Computed values

IrNi₃La₂Ge₄(112) (P4mm), non-spin-polarized by r²SCAN → E_surf 1.23 J/m^2